Simulation summary

formula	symmetry	functional	remark	average sound velocity vm [km/s]	maximum sound velocity over all directions [km/s]	minimum sound velocity over all directions [km/s]	acoustic impedance Z (polycrystal) [MRayl]	minimum lattice thermal conductivity at 300 K (Cahill model) [W m⁻¹ K⁻¹]
GeSiSe3	C2/m	optB86b-vdW	-	1.99	4.80	1.05	14.6	0.44
Y11Rh4In9	Cmmm	DFT (r2SCAN)	metallic, and in good metals electrons carry most of the heat	2.58	4.36	1.99	29.0	0.56
BeCdSn2P4	I-4	r2SCAN+rVV10	-	3.33	5.68	2.45	24.0	0.73
MgSc2O4	Fd-3m	DFT (r2SCAN)	-	5.30	9.02	4.12	30.6	1.42